* bare Co(0001), reaction MoCp2H2 → C10H11Mo* + H* (by C-H scission; MoCp2H2 = bis(cyclopentadienyl)dihydridomolybdenum), 0.84 nm² cell, gas at 10 Pa: transition-state theory on r²SCAN+rVV10 (remark: this method missed its lab check on sticking probabilities; a higher saddle may lie on the way; crowded by its periodic images; the adsorbed molecule has a nearly broken bond; with estimated vibrations) log10 A (s⁻¹), reaction from the adsorbed state, 250 °C 12.9, decadic logarithm of the rate coefficient in s⁻¹ for reaction out of the adsorbed state at 250 °C 9.9
* bare Cu(111), reaction Ru(EtCp)(dmpd) → Ru(dmpd)* + EtCp* (Ru(EtCp)(dmpd) = (2,4-dimethylpentadienyl)(ethylcyclopentadienyl)ruthenium), 0.88 nm² cell, gas at 10 Pa: transition-state theory on r²SCAN+rVV10 (remark: this method missed its lab check on sticking probabilities; crowded by its periodic images; the saddle covers only part of the step; with estimated vibrations) log10 A (s⁻¹), reaction from the adsorbed state, 250 °C 12.1, decadic logarithm of the rate coefficient in s⁻¹ for reaction out of the adsorbed state at 250 °C 1.3
* clean (110) facet of Mo, reaction Mo(CO)6 → Mo(CO)5* + CO* at a full inhibitor layer of pivalic acid (bound by tBuCOOH → C5H9O* + O* + ½ H2; 2.6 per nm²), lateral cell area 1.54 nm², under 10 Pa of gas: transition-state theory on r²SCAN+rVV10 (remark: not checked against measurements; with estimated vibrations) log10 A (s⁻¹), reaction from the adsorbed state, 250 °C 9.0, decadic logarithm of the rate coefficient in s⁻¹ for reaction out of the adsorbed state at 250 °C -14.4
* amorphous Si3N4 with 4.3 NH2 and 4.3 NH per nm², carrying the product of Ru(tmm)(CO)3 → Ru(tmm)(CO)2* + CO, reaction Ru(tmm)(CO)2* + H2 → Ru(tmm)(CO)(H2)* + CO, lateral cell area 1.16 nm², under 10 Pa of gas: transition-state theory on r²SCAN+rVV10 (remark: not checked against measurements; a lower path may exist; its edge-sharing tetrahedra may be unusually reactive; one patch of a glass that a learned potential made; the slab has a lower form; with estimated vibrations) log10 A (s⁻¹), reaction from the adsorbed state, 250 °C 12.0, decadic logarithm of the rate coefficient in s⁻¹ for reaction out of the adsorbed state at 250 °C -5.9